compound & symmetry & case & method & remark & result & experimental value \\
\hline
KLaHf2O6 & C2/m & - & PBE & - & m$_{e}$* 0.56 mₑ & - \\
orthorhombic BaLaCr$_{2}$O$_{6}$ & Pmn2$_{1}$ & - & PBE+U & - & mean atomic volume 12.4 Å3/atom & - \\
trigonal InAl$_{2}$P$_{3}$ & P3m1 & - & PBE & - & bulk modulus B 74 GPa & - \\
monoclinic HfSnGe$_{4}$Si$_{2}$O$_{16}$ & Cm & -3% isotropic strain within the (100) plane & PBEsol & - & E(ε) − E(0) 29.25 meV/atom; mean in-plane stress σ$_{∥}$ (positive = tensile) -15.72 GPa & - \\
hexagonal HfSiC$_{2}$ & P6$_{3}$mc & 50% unlike-species pairs, P3m1 ordering & PBEsol & doubtful: it includes the strain energy of another functional's geometry & E$_{rel}$ (reference: P3m1 ordering, 25% unlike pairs) 59.90 meV/atom & - \\
cubic MnNi$_{2}$P & Fm$\bar{3}$m & - & LDA & - & mean atomic volume 10.7 Å3/atom & - \\
PdNiGeSi & Pm & -3% uniaxial strain along [100], other dimensions held & r2SCAN & - & D(E) averaged from about 0.4 eV below to about 0.4 eV above E$_{F}$ 0.271 states/eV per atom; E(ε) − E(0) 10.57 meV/atom; uniaxial normal stress (compression negative) -8.155 GPa & - \\
rhombohedral Al$_{2}$NP & R$\bar{3}$m & - & WC & - & D(E) averaged from about 0.2 eV below to about 0.2 eV above E$_{F}$ 0.206 states/eV per atom; Fermi-surface average of v$_{F}$ 8.166 10⁵ m/s & - \\
SrGeVO4 & Pnma & - & PBE+U & - & enthalpy of formation -2.56 eV/atom & - \\
monoclinic barium bismuth oxide & C2/m & +1.5% isotropic strain within the (001) plane & r2SCAN & - & E(ε) − E(0) 3.869 meV/atom; mean in-plane stress σ$_{∥}$ (positive = tensile) 2.667 GPa & - \\
tetragonal Sc$_{2}$Ir$_{5}$CoB$_{2}$ & P4/mbm & - & PBE & - & enthalpy of formation -0.66 eV/atom & - \\
rhombohedral cadmium metastannate & R32 & at 5 gigapascals & PBEsol & - & m$_{e}$* 0.17 mₑ & - \\
orthorhombic Mg$_{2}$Pb$_{3}$S$_{4}$Se & Imm2 & +1% isotropic strain within the (001) plane & PBEsol & - & m$_{e}$* 0.25 mₑ & - \\
Ta4AsBr & P4mm & - & LDA & - & D(E) averaged from about 0.2 eV below to about 0.2 eV above E$_{F}$ 0.681 states/eV per atom & - \\
cubic Li$_{6}$AsO$_{5}$Cl & F$\bar{4}$3m & - & PBEsol & - & softest optical mode frequency at q = 0 (negative if unstable) -103.5 cm^-1; mean electronic dielectric constant ε$_{∞}$ 2.927 & - \\
hexagonal Zr$_{6}$VTe$_{2}$ & P$\bar{6}$2m & - & LDA & - & D(E) averaged from about 0.2 eV below to about 0.2 eV above E$_{F}$ 0.830 states/eV per atom & - \\
PtSb & P63/mmc & at 7.5 GPa & PBEsol & - & D(E) averaged from about 0.2 eV below to about 0.2 eV above E$_{F}$ 0.402 states/eV per atom; Fermi-surface average of v$_{F}$ 7.825 10⁵ m/s & - \\
monoclinic SnPtS$_{4}$ & P2/m & - & PBE+D3(BJ) & without LO-TO splitting & highest optical phonon frequency at Γ 333 cm^-1 & - \\
tetragonal silicon(IV) selenide & P4$_{2}$/mnm & - & PBEsol & - & D(E) averaged from about 0.2 eV below to about 0.2 eV above E$_{F}$ 0.220 states/eV per atom & - \\
rhombohedral potassium metaniobate & - & - & PBEsol & - & calculated E$_{g}$^dir 2.998 eV & - \\
TiCoAl2 & P4/mmm & - & MACE-MPA-0 (machine-learned potential) & - & bulk modulus B 149 GPa & - \\
Ni3Sn-type Mg$_{0.75}$Cd$_{0.25}$ & - & - & r2SCAN & doubtful: it includes the strain energy of another functional's geometry & enthalpy of formation -0.08 eV/atom & formation enthalpy = -0.0586 eV/atom (298 K) \\
Sn$_{3}$PbO$_{4}$ & - & 2D slab & PET-MAD-S 1.6 (machine-learned potential) & without LO-TO splitting & highest optical phonon frequency at Γ 544 cm^-1 & - \\
ordered CdS0.25Se0.25Te0.5 & Pm, No. 6 & pressurized to 2 GPa & Stillinger-Weber (force field) & - & mean atomic volume 28.7 Å3/atom & - \\